DFT results

| crystal | space group | case | functional | remark | heat of formation [eV atom⁻¹] | experiment |
|---|---|---|---|---|---|---|
| tetragonal TiZrSrBaO6 | I-4 | - | DFT (PBEsol) | - | -3.31 | - |
| rhombohedral CrTiC2 | R-3m | - | RPBE | doubtful: it includes the strain energy of another functional's geometry | -0.38 | - |
| orthorhombic CoSc3C4 | Immm | - | DFT (PBE) | doubtful: it includes the strain energy of another functional's geometry | -0.51 | - |
| tetragonal SnTiBa2O6 | P4/mmm | - | MACE-MPA-0 (machine-learned potential) | - | -2.77 | - |
| trigonal HgPd2Te3 | P-3m1 | - | DFT (PBEsol) | - | -0.29 | - |
| monoclinic ZnMgLi4SiGeO8 | Pm | - | SevenNet-0 (machine-learned potential) | - | -2.27 | - |
| tetragonal Ti2Zr4WHfN8 | I4/mmm | - | PET-OMat-S (machine-learned potential) | - | -1.54 | - |
| triclinic SnZrTiSiO8 | P-1 | - | r2SCAN meta-GGA | doubtful: it includes the strain energy of another functional's geometry | -2.86 | - |
| HfTiN2Cl2 | P21/m | sheet, 1 layer | PBE+D3(BJ) | - | -1.74 | - |
| rhombohedral AlYLa2O6 | R-3 | - | DFT (PBEsol) | doubtful: it includes the strain energy of another functional's geometry | -3.44 | - |
| hexagonal K3Sb | - | - | r2SCAN meta-GGA | - | -0.55 | formation enthalpy -188 kJ/mol (hexagonal DO18, 298 K) |
| cubic PtZrSi | F-43m | - | PET-OMAD-S (machine-learned potential) | - | -1.06 | - |
| RhTaO4 | I41md | - | MACE-MPA-0 (machine-learned potential) | - | -2.10 | - |
| hexagonal Si3As3N | P63/m | - | r2SCAN meta-GGA | - | -0.07 | - |
| rhombohedral TaS2 | R-3m | - | SevenNet-l3i5 (machine-learned potential) | doubtful: it includes the strain energy of another functional's geometry | -1.00 | TaS2 (hexagonal): formation enthalpy -354 kJ/mol (298 K) |
| tetradymite-type Sb2SeTe2 | - | - | DFT-LDA | doubtful: it includes the strain energy of another functional's geometry | -0.18 | - |
| SnGe | P63mc | - | DFT-LDA | doubtful: it includes the strain energy of another functional's geometry | 0.04 | - |
| monoclinic Pt3CrSe8 | P2/m | 2D sheet, 1L nanosheet | rev-vdW-DF2 | - | -0.26 | - |
| monoclinic ZrHf2S6 | C2/m | - | DFT-LDA | doubtful: it includes the strain energy of another functional's geometry | -1.78 | - |
| Al2SSe | P-6m2 | - | DFT-LDA | - | -0.84 | - |
| tetragonal NiCuBaAs2 | I-4m2 | - | SevenNet-l3i5 (machine-learned potential) | - | -0.59 | - |
| L11 CuNi | - | - | DFT (PBEsol) | doubtful: it includes the strain energy of another functional's geometry | 0.02 | - |
| HfZrTaSe6 | P312 | - | DFT-LDA | doubtful: it includes the strain energy of another functional's geometry | -1.15 | - |
| trigonal ordered ZnS0.625Se0.375 | P3m1 | - | DFT-LDA | doubtful: it includes the strain energy of another functional's geometry | -0.83 | - |
| triclinic ordered Si0.5Ge0.5 | P1 | - | r2SCAN meta-GGA | - | 0.20 | - |
| hexagonal Nb2TaN3 | P-6m2 | - | PET-OMat-S (machine-learned potential) | - | -1.17 | - |
| tetragonal zircon VBiO4 | I41/amd | - | r2SCAN meta-GGA | - | -2.15 | - |
| tetragonal SnRh2Ir | I4/mmm | - | PET-MAD-S 1.6 (machine-learned potential) | - | -0.16 | - |
| theta-Al2O3 | - | - | SevenNet-l3i5+D3(BJ) (machine-learned potential) | - | -3.08 | Al2O3 (phase not stated): formation enthalpy -1676 kJ/mol, or -3.474 eV/atom (298.15 K) |
| tetragonal Li3SbO4 | I4/mmm | - | DFT-LDA | doubtful: it includes the strain energy of another functional's geometry | -2.05 | - |
| orthorhombic NiPtSi2 | Pmn21 | - | DFT (PBEsol) | - | -0.64 | - |
| cubic SnCuMg | F-43m | - | PET-MAD-S 1.6 (machine-learned potential) | - | -0.19 | - |